First-principles data

Within HSE06 hybrid DFT, Fe on Si's site in alpha-quartz SiO2 (space group P3221) (charge -1, spin 5/2, about C2 symmetry, nucleus: Si with 4 O at 1.58 to 1.63 Å, 3.14 Å from the atom with the most spin, mean of 2 alike) is found to have an atomic spin population (Voronoi partitioning) of 0.014 electrons, a s-orbital spin population in the atom's PAW sphere of 0.003 electrons, a Np↑ − Np↓ in the atom's PAW sphere of 0.006 electrons and an atomic d spin population ρd (PAW sphere) of 0.005 electrons. the gas-phase dissociation SiCpF → SiF + Cp was studied in r²SCAN-D4//ωB97X-D3(BJ) (remark: not checked against measurements), where its bond dissociation energy D_0 equals 3.20 eV. Within DD-PBE0 on HSE06 geometries, interstitial B in monoclinic HfO2 (space group P21/c) (charge -2, spin 1/2, about C1 symmetry, nucleus: Hf with 7 O at 2.02 to 2.40 Å and 1 B at 2.66 Å, 2.66 Å from the atom with the most spin) (remark: hardly checked against measurements for such a metal; this charge is never the stable one; the orbital term is left out, and may be large; the isotropic part lacks core polarization) is found to have a ¹⁷⁷Hf isotropic hyperfine parameter a_iso of 30.4 MHz and a ¹⁷⁷Hf anisotropic hyperfine parameter b (A∥ = a + 2b) of 2.09 MHz. Within LAK on r²SCAN geometries, an O atom (bonded to 3 In and 1 Zn; to 3 In without the defect; 3.01 Å from the defect) at interstitial H (charge -1; as H on metal; nearest metals Zn at 1.7 Å, In at 1.9 Å, Ga at 3.1 Å, Ga at 3.4 Å and Zn at 3.4 Å) in amorphous InGaZnO4 of low density (5.53 g/cm³) (remark: such values missed their lab check; a learned potential made the glass; usually not the lowest form at this charge; the sign means little, as η is near 1) is found to have a C_Q(¹⁷O) of 1.03 MHz. The reaction HfCp(OMe)3 → C8H13HfO3* + H* (by C-H scission; HfCp(OMe)3 = (cyclopentadienyl)trimethoxohafnium) at a full inhibitor layer of aniline (bound by aniline → C6H6N* + ½ H2; 1.9 per nm²) on bare Ru(0001) (1.57 nm² cell) was studied in r²SCAN+rVV10, where its dTS(C–H), reacting atoms equals 1.43 Å, its dTS(H–Ru), reacting atoms equals 1.68 Å and its dTS(C–Ru), reacting atoms equals 2.10 Å. the gas-phase dissociative electron attachment e⁻ + IrCp(CO)(N2) → Ir(CO)(N2) + Cp⁻ was studied in B2GP-PLYP-D3(BJ)//ωB97X-D3(BJ) (remark: not checked against measurements), where its thermochemical onset at 0 K equals 1.88 eV. the dissociative (e,2e) ionization of gas-phase TaF5(OH2) to H2O⁺ and neutral TaF5 was studied in r²SCAN-D4//ωB97X-D3(BJ) (remark: not checked against measurements), where its thermochemical onset at 0 K equals 13.25 eV. an isolated H adatom on Ni(111) was studied in transition-state theory on r²SCAN+rVV10 with RPBE's prefactor (remark: this method missed its lab check on barriers; only a scale, as the barrier is under 3 kT), where its site-to-site jump frequency per path along the easiest direction at 400 °C equals 1.2e+12 s⁻¹. Within DFT (PBEsol), a 4-atom Au cluster on bare β-Mo2N(001) (lowest heaped or upright form) is found to have a shortest Au-Au distance in the cluster of 2.58 Å, a shortest adsorbate–Mo(surface) distance of 2.65 Å, a qB(cluster) of -1.32 e, a total Hirshfeld spin moment of the cluster of 0.0 μB and a cluster–support adhesion energy, E_adh (gas-phase cluster fixed in the adsorbed geometry as reference, positive for binding) of 6.95 eV. the decomposition of adsorbed cyclo[CH2CH2CH2CHCHCH] to adsorbed 1,3-cyclohexadiene and adsorbed H on W(110) (chd: 1,3-cyclohexadiene) was studied in rev-vdW-DF2 (remark: not checked against measurements), where its surface reaction energy ΔE, each adsorbate in its own cell equals -0.52 eV. Within r2SCAN meta-GGA, an O atom (bonded to 2 In and 2 Zn; 3.54 Å from the defect) at an O vacancy (charge 0; the missing O was bonded to 2 In and 2 Zn; nearest metals Zn at 1.6 Å, Zn at 1.7 Å, In at 1.9 Å, In at 2.6 Å and Ga at 3.4 Å) in amorphous In-Ga-Zn oxide (In:Ga:Zn = 2:1:2) (remark: such values missed their lab check; a learned potential made the glass; the sign means little, as η is near 1) is found to have a C_Q(¹⁷O) of -1.09 MHz and a quadrupolar asymmetry of 1. Within ωB97M-V//r²SCAN+rVV10, Ta(NMe2)5 adsorbed on bare α-Al2O3(0001) (coverage 0.73 per nm², intact) (remark: not checked against measurements; partly dissociated, with a bond stretched by over 18%; at best metastable, as a reacted form is lower in r2SCAN+rVV10) is found to have an energy of adsorption, negative when adsorption is favorable of -2.86 eV. Interstitial Al in 4H-SiC (4H phase, in the +3 charge state) was studied in DFT (PBEsol), where its d(Al–C) for the 4 closest C atoms equals 1.89 Å, its Al–C bond-stretching force constant (4 nearest C neighbours) equals 12.3 eV/Å², its d(Al–Si) for the 6 closest Si atoms equals 2.37 Å and its Al–Si bond-stretching force constant (6 nearest Si neighbours) equals 9.2 eV/Å². Within RPBE//rev-vdW-DF2, the reaction 2 MoO2Br2(g) + SiH(CH3)3(g) → Mo(s) + MoOBr2(g) + SiBr2(g) + 3 CO(g) + 5 H2(g) (remark: this method missed its lab check, putting depositions too far uphill) is found to have a ΔEel for the reaction of 9.21 eV, a Gibbs free energy of reaction at 200 °C and 1 bar partial pressure of each gas of 3.66 eV, a Gibbs free energy of reaction at 300 °C and 1 bar partial pressure of each gas of 2.72 eV and a Gibbs free energy of reaction at 400 °C and 1 bar partial pressure of each gas of 1.76 eV. CH3CHCH2 on Al/Ni-terminated NiAl(110) was studied in rev-vdW-DF2 (remark: this method missed its lab check), where its Ead (negative = bound) equals -0.42 eV and its E_form using CH4 gas and H2 gas as references equals 2.42 eV. the isolated neutral Kr–Ir diatomic system (lowest-energy spin-unrestricted solution found) was studied in scalar-relativistic LDA (remark: unlike r2SCAN's), where its difference between the numbers of majority- and minority-spin electrons at 2.4 Å equals 1.